DFT results

| crystal | space group | system | method | computed band gap [eV] |
|---|---|---|---|---|
| In2AlSb3 | Pmmn | (100) surface, 10.0 Å film | HISS | 0.00 |